RPBE//rev-vdW-DF2 gives the reaction HI* + Cl* → HCl* + I* on Ru(0001) precovered with 5.9 Cl per nm² (1.02 nm² cell) (remark: the barrier may be too low, as DFT didn't follow the whole path; DFT didn't follow the whole path) a barrier height from the separately adsorbed reactants of 0.77 eV and a reverse activation barrier from the separately adsorbed products of 1.31 eV.

DFT-r2SCAN gives an O vacancy with added H near the interface of nitrided SiO2 on the polar faces of 4H-SiC (0.6 Å into the amorphous SiO2 from interface 2, the C face, (000-1), of 4H-SiC against nitrided SiO2) (remark: one site in one model; shallow levels aren't counted; the passivant doesn't stay bonded at the defect; its depth differs with its charge) a stable charge state q at EF = EV (4H-SiC) of 1 e and a thermodynamically stable charge state with the Fermi level at the 4H-SiC CBM of -1 e.